fcc Rh(110) with surface roughness modeled by 0.5 monolayer of extra Rh atoms at randomly chosen lattice positions (arithmetic mean, n = 2 samples, simulation cell 123 Å² in area) was studied in PBEsol + Boltzmann transport (remark: the same calculation in r2SCAN missed its lab check), where its drift-momentum loss fraction 1 − p on electron scattering (specular = 0) equals 0.810, its current-direction-averaged slope of film resistivity versus inverse thickness per surface, thick-film limit equals 4.86 μΩ cm nm, its (ρ$_{film}$ − ρ$_0$)·t/2 for a thick film with two identical surfaces, j ∥ [1-10] equals 3.85 μΩ cm nm and its (ρ$_{film}$ − ρ$_0$)·t/2 for a thick film with two identical surfaces, j ∥ [001] equals 5.87 μΩ cm nm.

Within r²SCAN + Boltzmann transport, fcc Ir(111) with one adsorbed Ir atom per cell (slab supercell with a 102 Å² surface area per side) (remark: this method missed its lab check) is found to have a drift-momentum loss fraction 1 − p on electron scattering (specular = 0) of 0.731, a resistivity size-effect coefficient per surface, Δρ × t, thick-film limit of 4.28 μΩ cm nm, a diffuse surface scattering cross section per defect of 23.0 Å² and a Δ(ρt)/n$_d$ with n$_d$ in nm⁻² (clean surface as reference) of 1.35 μΩ cm nm.

hcp Ru(0001) surface with a single Si adatom per surface supercell (slab supercell with a 101 Å² surface area per side) was studied in PBEsol + Boltzmann transport (remark: the same calculation in r2SCAN missed its lab check), where its drift-momentum loss fraction 1 − p on electron scattering (specular = 0) equals 0.370, its resistivity size-effect coefficient per surface, Δρ × t, thick-film limit equals 2.66 μΩ cm nm, its diffuse surface scattering cross section per defect equals 34.0 Å² and its Δ(ρt)/n$_d$ with n$_d$ in nm⁻² (clean surface as reference) equals 2.44 μΩ cm nm.

the clean, flat (0001) facet of R-3c-structured Al$_5$Mo with Al termination (smallest surface unit cell) was studied in r²SCAN + Boltzmann transport (remark: this method missed its lab check on pure metals), where its drift-momentum loss fraction 1 − p on electron scattering (specular = 0) equals 0.430, its resistivity size-effect coefficient per surface, Δρ × t, thick-film limit equals 20.40 μΩ cm nm, its diffuse scattering fraction 1 - p before relaxation (0 for specular scattering) equals 0.443 and its thickness-normalized surface resistivity contribution, Δρ·t per surface, thick film, hypothetical perfectly diffuse surface equals 47.50 μΩ cm nm.

Within LAK + Boltzmann transport, thin melt-quenched TiN film on fcc Cu(110) (surface cell of 108 Å², layer of 44 atoms/nm², ensemble average over 2 samples) (remark: the same calculation in r2SCAN missed its lab check; a learned potential made the layer; so thin a layer can crystallize, which makes the result depend on the cell) is found to have a drift-momentum loss fraction 1 − p on electron scattering (specular = 0) of 0.915, a current-direction-averaged slope of film resistivity versus inverse thickness per surface, thick-film limit of 12.06 μΩ cm nm, a (ρ$_{film}$ − ρ$_0$)·t/2 for a thick film with two identical surfaces, j ∥ [1-10] of 11.70 μΩ cm nm and a (ρ$_{film}$ − ρ$_0$)·t/2 for a thick film with two identical surfaces, j ∥ [001] of 12.43 μΩ cm nm.

C54 TiSi2(001) with one surface Si vacancy per cell (157 Å² surface cell, with a the shortest axis and c the longest) was studied in PBEsol + Boltzmann transport (remark: the same calculation in r2SCAN missed its lab check on pure metals; the bare face reconstructs in this cell; includes a change of the whole surface's reconstruction), where its drift-momentum loss fraction 1 − p on electron scattering (specular = 0) equals 0.450, its current-direction-averaged slope of film resistivity versus inverse thickness per surface, thick-film limit equals 7.42 μΩ cm nm, its (ρ$_{film}$ − ρ$_0$)·t/2 for a thick film with two identical surfaces, j ∥ [100] equals 7.81 μΩ cm nm, its (ρ$_{film}$ − ρ$_0$)·t/2 for a thick film with two identical surfaces, j ∥ [010] equals 7.03 μΩ cm nm, its diffuse surface scattering cross section per defect equals 32.1 Å² and its Δ(ρt)/n$_d$ with n$_d$ in nm⁻² (clean surface as reference) equals 5.29 μΩ cm nm.

Within PBEsol + Boltzmann transport, bcc Mo(211) capped with a thin melt-quenched SiO$_2$ layer (surface cell of 146 Å², layer of 39 atoms/nm², ensemble average over 2 samples) (remark: the same calculation in r2SCAN missed its lab check; a learned potential made the layer) is found to have a drift-momentum loss fraction 1 − p on electron scattering (specular = 0) of 0.745, a current-direction-averaged slope of film resistivity versus inverse thickness per surface, thick-film limit of 8.30 μΩ cm nm, a (ρ$_{film}$ − ρ$_0$)·t/2 for a thick film with two identical surfaces, j ∥ [1-1-1] of 7.42 μΩ cm nm and a (ρ$_{film}$ − ρ$_0$)·t/2 for a thick film with two identical surfaces, j ∥ [01-1] of 9.19 μΩ cm nm.

Al-terminated θ-CuAl2(110) under a thin melt-quenched SiO2 layer (layer of 39 atoms per nm², mean of 2 samples, cut with its top layer 1.35 Å above the next (Al) layer, termination variant 1, 163 Å² surface cell) was studied in PBEsol + Boltzmann transport (remark: the same calculation in r2SCAN missed its lab check on pure metals; a learned potential made the layer), where its drift-momentum loss fraction 1 − p on electron scattering (specular = 0) equals 0.776, its current-direction-averaged slope of film resistivity versus inverse thickness per surface, thick-film limit equals 9.69 μΩ cm nm, its (ρ$_{film}$ − ρ$_0$)·t/2 for a thick film with two identical surfaces, j ∥ [001] equals 9.02 μΩ cm nm and its (ρ$_{film}$ − ρ$_0$)·t/2 for a thick film with two identical surfaces, j ∥ [1-10] equals 10.35 μΩ cm nm.